{"formula": "wurtzite-structure ZnO with 8.33% of its cation sites occupied by Cd", "case": "(0001) film at -1% biaxial strain, one quasi-random Zn44Cd4O48 cell, single domain", "xc": "r²SCAN", "remark": "not checked against measurements", "stiffness coefficient C11 [GPa]": 202, "stiffness coefficient C12 [GPa]": 129, "stiffness coefficient C13 [GPa]": 116, "stiffness coefficient C33 [GPa]": 228, "stiffness coefficient C44 [GPa]": 33}
{"formula": "acid dissociation [CeF₂(H₂O)₇]²⁺ ⇌ [CeF₂(OH)(H₂O)₅]⁺ + H₂O + H⁺ in water", "xc": "ωB97M-V/C-PCM//B3LYP-D4 with no outer waters and a literature proton hydration energy", "remark": "the same calculation in ωB97M-V/SMD missed its lab check", "pK_a at 25 °C": -7.5}